Computed values

Within transition-state theory on ωB97M-V//r2SCAN+rVV10, the reaction O-H* + Hf(NMe2)4 → O-Hf(NMe2)3* + HNMe2 (Hf(NMe2)4 = tetrakis(dimethylamido)hafnium) at a full inhibitor layer of trimethoxy(propyl)silane (bound by Si(nPr)(OMe)3 + H* → SiC5H13O2* + CH4O; 2.8 per nm²) on a-SiO$_2$ with an OH site density of 4.1 sites/nm² (supercell area 1.45 nm², p$_{gas}$ = 10 Pa) (remark: not checked against measurements; from a constrained structure, not a true saddle; one patch of a glass that a learned potential made; the slab has a lower form; with estimated vibrations) is found to have an activation energy of the reaction from the adsorbed state, from the local Arrhenius slope at 250 °C of 1.85 eV, a log10 of the rate constant from the adsorbed state in s⁻¹ at 250 °C of -8.0 and a log10 of the reaction probability at 250 °C of -20.8.

The reaction [CH3O3S]* + Ru(tmm)(CO)3 → [CH3O3S]Ru(tmm)(CO)2* + CO (Ru(tmm)(CO)3 = tricarbonyl(trimethylenemethane)ruthenium) at a full inhibitor layer of methanesulfonic acid (bound by MeSO3H + NH2* → CH3SO3* + NH3; 3.4 per nm²), less one molecule per cell, on amorphous Si3N4 with 4.3 NH2 and 4.3 NH per nm² (1.16 nm² cell, gas at 10 Pa) was studied in transition-state theory on HSE06-D3(BJ)//r2SCAN+rVV10 (remark: not checked against measurements; an unconfirmed saddle; its edge-sharing tetrahedra may be unusually reactive; one patch of a glass that a learned potential made; the slab has a lower form; with estimated vibrations), where its activation energy of the reaction from the adsorbed state, from the local Arrhenius slope at 250 °C equals 1.92 eV, its log10 of the rate constant from the adsorbed state in s⁻¹ at 250 °C equals -5.0, its log10 of the reverse rate constant in s⁻¹ at 250 °C equals 7.4 and its log10 of the reaction probability at 250 °C equals -16.8.

The reaction MoCl5 → MoCl4* + Cl* at a full inhibitor layer of trimethoxy(propyl)silane (bound by Si(nPr)(OMe)3 → SiC5H13O2* + CH3O*; 1.3 per nm²), less one molecule per cell, on bare C54-TiSi2(001) (1.57 nm² cell, gas at 10 Pa) was studied in transition-state theory on optB88-vdW//r2SCAN+rVV10 (remark: not checked against measurements; from a constrained structure, not a true saddle; the slab has a lower form; with estimated vibrations), where its activation energy of the reaction from the adsorbed state, from the local Arrhenius slope at 400 °C equals 0.17 eV, its log10 of the rate constant from the adsorbed state in s⁻¹ at 400 °C equals 12.0, its log10 of the reverse rate constant in s⁻¹ at 400 °C equals 9.1 and its base-10 logarithm of the per-site forward rate in s⁻¹ at 400 °C, assuming no reverse reaction equals 4.1.

The reaction Hf(NEtMe)4 → C12H31HfN4* + H* (by C-H scission; Hf(NEtMe)4 = tetrakis(ethylmethylamido)hafnium) at a full inhibitor layer of aniline (bound by aniline → C6H6N* + ½ H2; 1.9 per nm²), less one molecule per cell, on clean Ru(0001) surface (supercell area 1.57 nm², p$_{gas}$ = 10 Pa) was studied in transition-state theory on rev-vdW-DF2//r2SCAN+rVV10 (remark: not checked against measurements; with estimated vibrations), where its activation energy of the reaction from the adsorbed state, from the local Arrhenius slope at 250 °C equals 0.52 eV, its log10 of the rate constant from the adsorbed state in s⁻¹ at 250 °C equals 8.1, its log10 of the reverse rate constant in s⁻¹ at 250 °C equals 6.7 and its log10 of the reaction probability at 250 °C equals 0.0.

The reaction O-H* + MoO2Cl2 → O-MoO2Cl* + HCl at a full inhibitor layer of butanethiol (bound by BuSH + OH* → C4H9S* + H2O; 3.3 per nm²), less one molecule per cell, on a-HfO$_2$ with an OH site density of 6.7 sites/nm² (supercell area 1.19 nm², p$_{gas}$ = 10 Pa) was studied in transition-state theory on ωB97M-V//r2SCAN+rVV10 (remark: not checked against measurements; one patch of a glass that a learned potential made; with estimated vibrations), where its activation energy of the reaction from the adsorbed state, from the local Arrhenius slope at 400 °C equals 0.59 eV, its log10 of the rate constant from the adsorbed state in s⁻¹ at 400 °C equals 8.8, its log10 of the reverse rate constant in s⁻¹ at 400 °C equals 11.0 and its log10 of the reaction probability at 400 °C equals -0.4.

The reaction [C6H13S]* + HfCl4 → Cl* + [C6H13S]HfCl3 at a full inhibitor layer of hexanethiol (bound by HexSH → C6H13S* + ½ H2; 6.1 per nm²), less one molecule per cell, on clean Cu(111) surface (supercell area 1.48 nm², p$_{gas}$ = 10 Pa) was studied in transition-state theory on optB88-vdW//r2SCAN+rVV10 (remark: not checked against measurements; from a constrained structure, not a true saddle; the products lie above the transition state; the top may be a constrained point on the way into the layer; with estimated vibrations), where its activation energy of the reaction from the adsorbed state, from the local Arrhenius slope at 250 °C equals 1.27 eV, its log10 of the rate constant from the adsorbed state in s⁻¹ at 250 °C equals -0.1 and its log10 of the reaction probability at 250 °C equals -11.6.

Within transition-state theory on rev-vdW-DF2//r2SCAN+rVV10, the reaction HfCl4 → HfCl3* + Cl* at a full inhibitor layer of butylphosphonic acid (bound by BuPO3H2 → PC4H10O3* + ½ H2; 5.9 per nm²) on clean Mo(110) surface (supercell area 1.54 nm², p$_{gas}$ = 10 Pa) (remark: not checked against measurements; a higher saddle may lie on the way; an inhibitor lifts off the surface, over an unknown barrier; from a constrained structure, not a true saddle; includes a rearrangement of the surface; the inhibitors move aside, over an unknown barrier; the top may be a constrained point on the way into the layer; with estimated vibrations) is found to have an activation energy of the reaction from the adsorbed state, from the local Arrhenius slope at 250 °C of 1.46 eV, a log10 of the rate constant from the adsorbed state in s⁻¹ at 250 °C of -1.6 and a base-10 logarithm of the per-site forward rate in s⁻¹ at 250 °C, assuming no reverse reaction of -12.0.

Within transition-state theory on r2SCAN+rVV10, the reaction HfCl4 → HfCl3* + Cl* at a full inhibitor layer of 1,2-ethanedithiol (bound by ethanedithiol → C2H4* + 2 S* + H2; 2.0 per nm²), less one molecule per cell, on bare W(110) (1.48 nm² cell, gas at 10 Pa) (remark: not checked against measurements; from a constrained structure, not a true saddle; the inhibitors move aside, over an unknown barrier; with estimated vibrations) is found to have an activation energy of the reaction from the adsorbed state, from the local Arrhenius slope at 250 °C of 0.16 eV, a log10 of the pre-exponential factor for the reaction from the adsorbed state in s⁻¹ at 250 °C of 13.1, a log10 of the rate constant from the adsorbed state in s⁻¹ at 250 °C of 11.6, a log10 of the reverse rate constant in s⁻¹ at 250 °C of 12.5 and a base-10 logarithm of the per-site forward rate in s⁻¹ at 250 °C, assuming no reverse reaction of 4.1.

Within transition-state theory on r2SCAN+rVV10, the reaction O-H* + MoCl5 → O-MoCl4* + HCl at a full inhibitor layer of pyrrole (bound by pyrrole + OH* → C4H4N* + H2O; 2.7 per nm²), less one molecule per cell, on a-Al$_2$O$_3$ with an OH site density of 7.2 sites/nm² (supercell area 1.11 nm², p$_{gas}$ = 10 Pa) (remark: not checked against measurements; an unconfirmed saddle; one patch of a glass that a learned potential made; the slab has a lower form; with estimated vibrations) is found to have an activation energy of the reaction from the adsorbed state, from the local Arrhenius slope at 400 °C of 0.87 eV, a log10 of the pre-exponential factor for the reaction from the adsorbed state in s⁻¹ at 400 °C of 13.2, a log10 of the rate constant from the adsorbed state in s⁻¹ at 400 °C of 6.7, a log10 of the reverse rate constant in s⁻¹ at 400 °C of 11.1 and a log10 of the reaction probability at 400 °C of 0.0.

Within transition-state theory on rev-vdW-DF2//r2SCAN+rVV10, the reaction Si-H* + aniline → Si-NHPh* + H2 on (0001) face of 4H-SiC with a single hydrogen atom on every outermost silicon (supercell area 0.98 nm², p$_{gas}$ = 10 Pa) (remark: this method missed its lab check on sticking probabilities; on the hexagonally stacked one of this polytype's two terraces) is found to have an activation energy of the reaction from the adsorbed state, from the local Arrhenius slope at 250 °C of 1.91 eV, a log10 of the rate constant from the adsorbed state in s⁻¹ at 250 °C of -7.1, a log10 of the reverse rate constant in s⁻¹ at 250 °C of -9.4 and a log10 of the reaction probability at 250 °C of -20.4.

Within transition-state theory on optB88-vdW//r2SCAN+rVV10, the reaction O-H* + MoO2Cl2 → O-MoO2Cl* + HCl at a full inhibitor layer of (dimethylamino)trimethylsilane (bound by SiMe3(NMe2) + H* → SiC3H9* + C2H7N; 3.4 per nm²), less one molecule per cell, on a-TiO$_2$ with an OH site density of 4.1 sites/nm² (supercell area 1.46 nm², p$_{gas}$ = 10 Pa) (remark: not checked against measurements; one patch of a glass that a learned potential made; with estimated vibrations) is found to have an activation energy of the reaction from the adsorbed state, from the local Arrhenius slope at 400 °C of 0.67 eV, a log10 of the rate constant from the adsorbed state in s⁻¹ at 400 °C of 8.2, a log10 of the reverse rate constant in s⁻¹ at 400 °C of 8.9 and a log10 of the reaction probability at 400 °C of -4.2.

The reaction Mo(NtBu)2(NMe2)2 → Mo(NtBu)2(NMe2)* + NMe2* (Mo(NtBu)2(NMe2)2 = bis(tert-butylimido)bis(dimethylamido)molybdenum) at a full inhibitor layer of butanal (bound by butanal → C4H7O* + ½ H2; 5.6 per nm²) on bare TiN(100) surface (supercell area 1.78 nm², p$_{gas}$ = 10 Pa) was studied in transition-state theory on r2SCAN+rVV10 (remark: not checked against measurements; from a constrained structure, not a true saddle; its electronic state is in doubt; the inhibitors move aside, over an unknown barrier; with estimated vibrations), where its activation energy of the reaction from the adsorbed state, from the local Arrhenius slope at 250 °C equals 4.41 eV, its log10 of the pre-exponential factor for the reaction from the adsorbed state in s⁻¹ at 250 °C equals 8.6 and its log10 of the rate constant from the adsorbed state in s⁻¹ at 250 °C equals -33.9.